When LaCoZn$_{2}$Ga (space group P4/mmm) is calculated with r2SCAN meta-GGA, the wavelength at the reflectance minimum is 470 nm and the dip reflectance is 44 %.
When YZrGa (space group I4/mmm) is calculated with r2SCAN meta-GGA, the gallium electric field gradient (V$_{zz}$) is -3.02 ×10²¹ V/m², the η$_{Q}$(Ga) is 0.00, the absolute value of eQV_zz/h at the gallium nucleus is 12.5 MHz and the Ga NQR frequency ν$_{NQR}$ (highest line) is 6.25 MHz.
We ran r2SCAN meta-GGA on Pd$_{5}$InBi$_{2}$ (space group I4/mmm) and found that its density of states at the Fermi level with spin-orbit coupling is 0.34 per eV per atom.
We ran r2SCAN+rVV10 on Li2PdI6 (space group No. 162) and found that its m$_{e}$* is 1.90 m₀.
We ran r2SCAN meta-GGA on PrOBr (space group P4/nmm) and found that its B$_{0}$ is 34 GPa.
We ran r2SCAN meta-GGA on Tl3PbCd2F9 (space group P-3m1) and found that its Pb 6p orbital occupancy per atom is 0.7, its centroid of the occupied Pb 6p PDOS (E$_{VBM}$ = 0) is -3.66 eV, its Cd 4d orbital occupancy per atom is 9.9, its centroid of the occupied Cd 4d PDOS (E$_{VBM}$ = 0) is -6.11 eV, its F 2p orbital occupancy per atom is 5.7 and its centroid of the occupied F 2p PDOS (E$_{VBM}$ = 0) is -2.95 eV.
When Sr$_{2}$YAu$_{2}$ (space group P4/mbm) is calculated with r2SCAN meta-GGA, the E$_{form}$ is -0.6 eV per atom.
When C$_{11}$H$_{10}$N$_{2}$ (space group P-1) is calculated with r2SCAN+rVV10, the bulk/shear modulus ratio is 2.28, the speed of longitudinal sound waves is 3.75 km/s, the shear sound velocity is 1.98 km/s, the mean sound speed is 2.21 km/s, the Debye temp. is 313 K and the κ$_{min}$ is 0.97 W/m·K.
We ran r2SCAN meta-GGA on Ti$_{2}$Ni$_{2}$Cu$_{2}$InAl (space group P-4m2) and found that its absolute value of eQV_zz/h at the copper nucleus is 5.72 MHz, its Cu NQR frequency ν$_{NQR}$ (highest line) is 3.01 MHz, its indium electric field gradient (V$_{zz}$) is 0.21 ×10²¹ V/m², its η$_{Q}$(In) is 0.00, its absolute value of eQV_zz/h at the indium nucleus is 3.96 MHz and its In NQR frequency ν$_{NQR}$ (highest line) is 0.659 MHz.
When CaTiIr2Si (space group I-4m2) is calculated with r2SCAN meta-GGA, the shortest Ir–Si distance is 2.48 Å, the shortest Ti–Ir distance is 2.48 Å and the shortest Ca–Ir distance is 3.13 Å.
We ran r2SCAN+U on Rb$_{2}$UBrCl$_{6}$ (space group P1) and found that its shortest U–Cl distance is 2.51 Å and its shortest Rb–Br distance is 3.26 Å.
We ran r2SCAN+rVV10 on C$_{21}$H$_{14}$N$_{4}$ (space group P-1) and found that its m$_{e}$* is 8.10 m₀.
We ran HSE06 hybrid DFT on C$_{12}$H$_{17}$N$_{3}$O$_{2}$ (space group P-1) and found that its calculated band gap is 3.7 eV.
We ran r2SCAN+rVV10 on Li$_{3}$CeSc$_{2}$Te$_{6}$ (space group C2/m) and found that its Ce 5d orbital occupancy per atom is 1.9, its Ce 4f orbital occupancy per atom is 1.3, its centroid of the occupied Ce 4f PDOS (E$_{VBM}$ = 0) is -0.17 eV, its Sc 3d orbital occupancy per atom is 1.6, its centroid of the occupied Sc 3d PDOS (E$_{VBM}$ = 0) is -2.60 eV and its Te 5s orbital occupancy per atom is 1.7.
When AgAu$_{2}$Bi (space group P4/mmm) is calculated with r2SCAN meta-GGA, the distance between nearest gold atoms is 2.81 Å, the shortest Ag–Au distance is 2.93 Å and the shortest Au–Bi distance is 3.08 Å.
We ran r2SCAN+rVV10 on C8H9Cl2NO4 (space group P-1) and found that its m$_{e}$* at 8° from a is 2.4 m₀ and its electron effective mass m$_{e}$* (9° off the b-axis) is 19 m₀.